Simulation summary

Within time-dependent LDA, ThNa2Cl6 (P-31m) is found to have an energy of the dominant peak in the electron energy-loss spectrum from time-dependent DFT of 21.8 eV.
Within time-dependent LDA, AlOs2Si (P2_1) is found to have an energy of the dominant peak in the electron energy-loss spectrum from time-dependent DFT of 23.9 eV.
BeUB12 (F-43m) was studied in time-dependent r2SCAN, where its energy of the dominant peak in the electron energy-loss spectrum from time-dependent DFT equals 24.7 eV.
Within time-dependent r2SCAN, Ru3Os9B14H2 (P3m1) is found to have an energy of the dominant peak in the electron energy-loss spectrum from time-dependent DFT of 28.9 eV.
BeWB (P-6m2) was studied in time-dependent LDA, where its energy of the dominant peak in the electron energy-loss spectrum from time-dependent DFT equals 25.1 eV.
Ir2Tc (Cmcm) was studied in time-dependent r2SCAN, where its energy of the dominant peak in the electron energy-loss spectrum from time-dependent DFT equals 31.5 eV.
Within time-dependent LDA, SiP2 (Pnnm) is found to have an energy of the dominant peak in the electron energy-loss spectrum from time-dependent DFT of 19.8 eV.
orthorhombic IrSi was studied in time-dependent LDA, where its energy of the dominant peak in the electron energy-loss spectrum from time-dependent DFT equals 24.0 eV.